First-principles data

formula & space group & functional & interband ε2 (0.5 eV) & interband ε2 (0.75 eV) & interband ε2 (1 eV) & interband ε2 (1.25 eV) & interband ε2 (1.5 eV) & interband ε2 (2 eV) \\
\hline
BaPd2Ge2 & I4/mmm & r2SCAN & 18 & 12 & 10 & 13 & 21 & 15 \\